Simulation summary

r2SCAN+rVV10 predicts that C12H11ClN4O4 (P-1) has a C 2p electron count per atom (filled states) of 2.6, a centre of gravity of the occupied C 2p states with respect to the top of the valence band of -5.08 eV, a H 1s electron count per atom (filled states) of 0.6, a centre of gravity of the occupied H 1s states with respect to the top of the valence band of -6.01 eV, an O 2p electron count per atom (filled states) of 4.5 and a centre of gravity of the occupied O 2p states with respect to the top of the valence band of -3.80 eV.

r2SCAN predicts that NpO$_{6}$PtRb$_{2}$ (I4/mmm) has a Np 5f electron count per atom (filled states) of 3.6, an occupied Np 5f band center relative to the Fermi level of -2.95 eV, an O 2p electron count per atom (filled states) of 4.6 and an occupied O 2p band center relative to the Fermi level of -3.59 eV.

r2SCAN+rVV10 predicts that HfP$_{2}$S$_{8}$ (P$\bar{4}$n2) has a Hf 5d electron count per atom (filled states) of 2.7, a P 3p electron count per atom (filled states) of 2.8, a S 3p electron count per atom (filled states) of 4.4 and a centre of gravity of the occupied S 3p states with respect to the top of the valence band of -3.02 eV.

r2SCAN+U+rVV10 predicts that Cl$_{8}$Fe$_{2}$Hg (C2/m) has a Hg 5d electron count per atom (filled states) of 10, a centre of gravity of the occupied Hg 5d states with respect to the top of the valence band of -5.19 eV, a Fe 3d electron count per atom (filled states) of 5.8, a centre of gravity of the occupied Fe 3d states with respect to the top of the valence band of -5.31 eV, a Cl 3p electron count per atom (filled states) of 5.5 and a centre of gravity of the occupied Cl 3p states with respect to the top of the valence band of -1.58 eV.

r2SCAN predicts that CoGaPr (Pnma) has a Ga 4p electron count per atom (filled states) of 2.3 and an occupied Ga 4p band center relative to the Fermi level of -2.13 eV.

r2SCAN gives Ge$_{4}$La$_{2}$Pd$_{3}$Pt (P$\bar{4}$m2) a Pt 5d electron count per atom (filled states) of 9.0, an occupied Pt 5d band center relative to the Fermi level of -3.64 eV, a Ge 4s electron count per atom (filled states) of 1.4, an occupied Ge 4s band center relative to the Fermi level of -8.87 eV, a Ge 4p electron count per atom (filled states) of 2.8 and an occupied Ge 4p band center relative to the Fermi level of -3.27 eV.

r2SCAN+rVV10 gives Ba$_{2}$S$_{2}$Se$_{2}$Si (P2$_{1}$/m) a Ba 5p electron count per atom (filled states) of 6.0, a centre of gravity of the occupied Ba 5p states with respect to the top of the valence band of -12.43 eV, a Si 3p electron count per atom (filled states) of 2.3, a Se 4p electron count per atom (filled states) of 5.0, a centre of gravity of the occupied Se 4p states with respect to the top of the valence band of -1.76 eV and a S 3p electron count per atom (filled states) of 5.1.

r2SCAN+rVV10 predicts that Cl$_{6}$KYZn (P$\bar{3}$1c) has a K 3p electron count per atom (filled states) of 6.0, a centre of gravity of the occupied K 3p states with respect to the top of the valence band of -10.83 eV, an Y 4d electron count per atom (filled states) of 1.6, a Zn 3d electron count per atom (filled states) of 10, a centre of gravity of the occupied Zn 3d states with respect to the top of the valence band of -4.53 eV and a Cl 3p electron count per atom (filled states) of 5.6.

r2SCAN gives Ir$_{3}$PY (I4mm) an Y 4d electron count per atom (filled states) of 2.1, an occupied Y 4d band center relative to the Fermi level of -2.83 eV, an Ir 5d electron count per atom (filled states) of 8.0, an occupied Ir 5d band center relative to the Fermi level of -2.96 eV, a P 3p electron count per atom (filled states) of 3.4 and an occupied P 3p band center relative to the Fermi level of -5.70 eV.

r2SCAN gives Te$_{4}$Ti$_{2}$V (Cm) a Ti 3d electron count per atom (filled states) of 2.8, a centre of gravity of the occupied Ti 3d states with respect to the top of the valence band of -2.14 eV, a V 3d electron count per atom (filled states) of 3.9, a centre of gravity of the occupied V 3d states with respect to the top of the valence band of -1.58 eV, a Te 5s electron count per atom (filled states) of 1.8 and a centre of gravity of the occupied Te 5s states with respect to the top of the valence band of -11.70 eV.

r2SCAN predicts that AuIrO$_{8}$S$_{2}$ (C2/m) has an Au 5d electron count per atom (filled states) of 9.6, a centre of gravity of the occupied Au 5d states with respect to the top of the valence band of -1.65 eV, an Ir 5d electron count per atom (filled states) of 7.0, a centre of gravity of the occupied Ir 5d states with respect to the top of the valence band of -2.33 eV, a S 3p electron count per atom (filled states) of 1.2 and a centre of gravity of the occupied S 3p states with respect to the top of the valence band of -8.59 eV.

r2SCAN+U gives Br$_{6}$In$_{2}$PuRb (R3) a Pu 5f electron count per atom (filled states) of 5.2, a centre of gravity of the occupied Pu 5f states with respect to the top of the valence band of -0.91 eV, a Br 4p electron count per atom (filled states) of 5.4 and a centre of gravity of the occupied Br 4p states with respect to the top of the valence band of -2.32 eV.

r2SCAN+rVV10 predicts that Bi$_{2}$SbSe$_{4}$ (C2/m) has a Se 4p electron count per atom (filled states) of 4.5 and an occupied Se 4p band center relative to the Fermi level of -3.49 eV.

r2SCAN predicts that Na2BiInS4 (P2/m) has a S 3p electron count per atom (filled states) of 4.9 and a centre of gravity of the occupied S 3p states with respect to the top of the valence band of -2.12 eV.

r2SCAN gives ErFSe (Pnma) an Er 5d electron count per atom (filled states) of 1.4, a centre of gravity of the occupied Er 5d states with respect to the top of the valence band of -3.56 eV, a Se 4p electron count per atom (filled states) of 4.7, a centre of gravity of the occupied Se 4p states with respect to the top of the valence band of -1.85 eV, a F 2p electron count per atom (filled states) of 5.6 and a centre of gravity of the occupied F 2p states with respect to the top of the valence band of -5.93 eV.

r2SCAN predicts that CaO$_{7}$Si$_{2}$Th (C2) has a Th 6d electron count per atom (filled states) of 1.3, a centre of gravity of the occupied Th 6d states with respect to the top of the valence band of -2.88 eV, a Th 5f electron count per atom (filled states) of 0.6, a centre of gravity of the occupied Th 5f states with respect to the top of the valence band of -1.60 eV, a Si 3p electron count per atom (filled states) of 0.9 and a centre of gravity of the occupied Si 3p states with respect to the top of the valence band of -3.66 eV.